Calculated properties

Task: estimate the GGA-PBEsol result for the (110) surface of TiTa4Mo5 (P4/mmm) (9.0 Å film).
Answer: surface energy 2.82 J/m²

Q: What does HISS give for a (100) slab of CdZnSSe (Pmn2₁) (slab thickness = 4.0 Å) (remark: doubtful: it includes the strain energy of another functional's geometry)?
A: The surface energy is 0.32 J/m².

Q: What does r²SCAN give for the (11-20) surface of CsCO3 (R-3c) (8.9 Å film)?
A: The surface energy is 0.16 J/m².

Q: What does HSE06 give for a (001) slab of HfGe (Fm-3m) (slab thickness = 16.1 Å) (remark: doubtful: it includes the strain energy of another functional's geometry)?
A: The surface energy is 0.99 J/m².

Task: estimate the HSE06 result for a (010) slab of HfPdSb (Pnma) (slab thickness = 6.5 Å) (remark: doubtful: it includes the strain energy of another functional's geometry).
Answer: surface energy 1.16 J/m²

Task: estimate the HSE06 result for a (100) slab of Cd₅S₃Te₂ (Imm2) (slab thickness = 6.5 Å).
Answer: surface energy 0.32 J/m²

Task: estimate the HSEsol result for a (001) slab of Ti₅NbAl₆ (Immm) (slab thickness = 17.8 Å) (remark: doubtful: it includes the strain energy of another functional's geometry).
Answer: surface energy 1.94 J/m²

Task: estimate the HSE06 result for a (010) slab of Zr₅TiZn₆ (Cmmm) (slab thickness = 6.9 Å) (remark: doubtful: it includes the strain energy of another functional's geometry).
Answer: surface energy 1.86 J/m²

Q: What does HSE06 give for a (010) slab of CoSb2-type iridium pernitride (slab thickness = 9.8 Å) (remark: doubtful: it includes the strain energy of another functional's geometry)?
A: The surface energy is 2.67 J/m².

Task: estimate the HSE06 result for a (100) slab of Ca₂CuFeO₃S (P4/nmm) (slab thickness = 5.6 Å) (remark: doubtful: it includes the strain energy of another functional's geometry).
Answer: surface energy 0.84 J/m²

Q: What does TM give for the (010) surface of ZnInNO (Pmc21) (17.4 Å film) (remark: doubtful: it includes the strain energy of another functional's geometry)?
A: The surface energy is 1.75 J/m².

Task: estimate the HSE06 result for a (110) slab of LaYInGa (P4mm) (slab thickness = 7.8 Å) (remark: doubtful: it includes the strain energy of another functional's geometry).
Answer: surface energy 0.96 J/m²

Task: estimate the r²SCAN result for a (10-10) slab of Y₃NiCu₂Al₃ (P-62m) (slab thickness = 6.0 Å).
Answer: surface energy 1.48 J/m²

Task: estimate the r²SCAN result for a (0001) slab of TaZn₃ (P6₃/mmc) (slab thickness = 11.1 Å).
Answer: surface energy 1.93 J/m²

Q: What does SevenNet-l3i5 (machine-learned potential) give for the (110) surface of LaOH (F-43m) (7.9 Å film)?
A: The surface energy is 0.70 J/m².

Q: What does r2SCAN+D3(BJ)-ATM give for the (100) surface of Ga2Al3N5 (C2/m) (9.8 Å film)?
A: The surface energy is 2.11 J/m².

Q: What does HISS+SOC give for the (110) surface of Zr2Pt2AlBi (I-42d) (4.5 Å film) (remark: doubtful: it includes the strain energy of another functional's geometry)?
A: The surface energy is 1.73 J/m².

Task: estimate the r²SCAN result for a (100) slab of IrAl₃ (P4₂/mnm) (slab thickness = 9.8 Å).
Answer: surface energy 1.97 J/m²

Q: What does HSEsol give for a (100) slab of LiSrBi (Pnma) (slab thickness = 12.1 Å) (remark: doubtful: it includes the strain energy of another functional's geometry)?
A: The surface energy is 0.83 J/m².

Task: estimate the PET-MAD-S 1.6 (machine-learned potential) result for a (110) slab of TiNb₄Mo₅ (P4/mmm) (slab thickness = 9.0 Å).
Answer: surface energy 2.59 J/m²

Task: estimate the PBEsol+D3(BJ) result for a (10-11) slab of HgBi₂ (P-3m1) (slab thickness = 9.4 Å) (remark: doubtful: it includes the strain energy of another functional's geometry).
Answer: surface energy 0.69 J/m²

Task: estimate the HSE06 result for a (100) slab of TaRh (Pmma) (slab thickness = 13.6 Å) (remark: doubtful: it includes the strain energy of another functional's geometry).
Answer: surface energy 2.34 J/m²

Q: What does r²SCAN give for the (100) surface of Hf3C2O (C2/m) (4.9 Å film)?
A: The surface energy is 2.82 J/m².

Q: What does GGA-PBEsol give for a (11-20) slab of YGaN₂ (P3m1) (slab thickness = 5.3 Å)?
A: The surface energy is 1.06 J/m².